crystal & space group & system & theory & remark & absorption onset (α = 1 μm⁻¹) [eV] \\
\hline
SnHg$_2$Se$_4$ & I$\bar{4}$ & - & r²SCAN+rVV10 with independent particles and HSE06's gap, where absorption reaches 1 per μm & - & 1.05 \\
MgAgF$_5$ & C2/c & - & r²SCAN with independent particles and HSE06's gap, where absorption reaches 1 per μm & - & 3.36 \\
SnO (tin monoxide) & Pmc2$_1$ & gap: HSE06, wavelength: 589, thickness: 500 & r²SCAN with independent particles and HSE06's gap, where absorption reaches 1 per μm & by direct transitions alone, 0.60 eV above the indirect gap & 2.10 \\
AuSiSb & R3m & - & r²SCAN with independent particles and r²SCAN's gap, where absorption reaches 1 per μm & by direct transitions alone, 1.19 eV above the indirect gap & 1.97 \\
SrLiN & P4/nmm & gap: HSE06, wavelength: 589, thickness: 500 & r²SCAN+rVV10 with independent particles and HSE06's gap, where absorption reaches 1 per μm & - & 1.76 \\
MoMgBa$_2$N$_4$ & I$\bar{4}$ & - & r²SCAN with independent particles and HSE06's gap, where absorption reaches 1 per μm & by direct transitions alone, 0.12 eV above the indirect gap & 2.98 \\
NbOCl2 & C2 & gap: HSE06, wavelength: 468, thickness: 500 & r²SCAN+rVV10 with independent particles and HSE06's gap, where absorption reaches 1 per μm & by direct transitions alone, 0.20 eV above the indirect gap & 2.05 \\
Hg$_2$GeO$_4$ & Fddd & - & r²SCAN with independent particles and HSE06's gap, where absorption reaches 1 per μm & by direct transitions alone, 0.37 eV above the indirect gap & 2.85 \\
CaMg2N2 & P-3m1 & - & r²SCAN with independent particles and HSE06's gap, where absorption reaches 1 per μm & - & 3.31 \\
LiAlSi & F-43m & - & r²SCAN with independent particles and HSE06's gap, where absorption reaches 1 per μm & by direct transitions alone, 1.81 eV above the indirect gap & 2.29 \\
Sn$_2$InBr$_5$ & I4/mcm & - & r²SCAN+rVV10 with independent particles and HSE06's gap, where absorption reaches 1 per μm & by direct transitions alone, 0.27 eV above the indirect gap & 3.08 \\
3R-gallium selenide & - & - & r²SCAN with independent particles and vdW-DF-cx's gap, where absorption reaches 1 per μm & - & 1.53 \\
ScRbS$_2$ & R$\bar{3}$m & - & r²SCAN with independent particles and HSE06's gap, where absorption reaches 1 per μm & by direct transitions alone, 0.89 eV above the indirect gap & 3.68 \\
SbIF$_2$ & Cm & - & an independent-particle absorption spectrum (r²SCAN, shifted to HSE06's gap) & by direct transitions alone, 0.25 eV above the indirect gap & 3.72 \\
Mo$_3$Se$_2$S$_4$ & Cmcm & - & r²SCAN+rVV10 with independent particles and HSE06's gap, where absorption reaches 1 per μm & by direct transitions alone, 0.70 eV above the indirect gap & 2.07 \\
Ag$_3$Rb$_2$CsAs$_2$ & R$\bar{3}$m & - & r²SCAN+rVV10 with independent particles and r²SCAN+rVV10's gap, where absorption reaches 1 per μm & - & 1.51 \\